{"compound": "tetragonal Hg5Se2Te3", "space_group": "I-4m2", "method": "GGA-PBE", "formation energy from the elements [eV per atom]": -0.2}
{"compound": "tetragonal La2MoSbSe2", "space_group": "P-4m2", "method": "optB88-vdW", "remark": "doubtful: it includes the strain energy of another functional's geometry", "formation energy from the elements [eV per atom]": -1.0}
{"compound": "orthorhombic Fe3Mn5Pt8", "space_group": "Amm2", "method": "PET-OMat-S (machine-learned potential)", "remark": "not the ground state", "formation energy from the elements [eV per atom]": -0.3}
{"compound": "trigonal TiSiC2", "space_group": "P3m1", "method": "GGA-PBEsol", "formation energy from the elements [eV per atom]": -0.1}
{"compound": "rhombohedral CdSnPAs", "space_group": "R3m", "method": "PBE+D3(BJ)", "remark": "doubtful: it includes the strain energy of another functional's geometry", "formation energy from the elements [eV per atom]": 0.0}
{"compound": "hexagonal SbB7N8", "space_group": "P-6m2", "method": "LDA", "remark": "doubtful: it includes the strain energy of another functional's geometry", "formation energy from the elements [eV per atom]": 0.0}
{"compound": "tetragonal La2AgGaSb4", "space_group": "P-4m2", "method": "PET-OMAD-S (machine-learned potential)", "remark": "doubtful: it relaxed to a cell whose proportions differ from the given one's by over 8%", "formation energy from the elements [eV per atom]": -0.7}
{"compound": "WSi2", "space_group": "P6/mmm", "experimental value": "WSi2 (I4/mmm): formation enthalpy = -22.4 kcal/mol (298 K)", "method": "GGA-PBE", "remark": "doubtful: it includes the strain energy of another functional's geometry", "formation energy from the elements [eV per atom]": 0.4}